formula, symmetry, theory, remark, electron band mass [m₀]
CaPbHf2O6, Imm2, r2SCAN+rVV10, doubtful, 0.52